Crystal & System & Theory & Remark & ¹⁷O quadrupolar coupling constant C_Q [MHz] \\
\hline
a-InGaZnO₄ model prepared by cooling at 270 K/ps & O atom (bonded to 2 In and 2 Zn; 3.51 Å from the defect) at an O vacancy with one H 3.0 Å away (charge -1; as H on metal; the missing O was bonded to 1 In, 1 Ga and 1 Zn; the metals nearest to the vacant site are Zn at 1.6 Å, In at 2.0 Å, Ga at 2.5 Å, Zn at 3.1 Å and Zn at 3.5 Å) & HSE06 on r²SCAN geometries & such values missed their lab check; a learned potential made the glass; it may ionize in a larger cell; metals trap two of the electrons, and in HSE06 such forms are almost never as stable as charge +1; includes a lasting rearrangement of the glass & 3.14 \\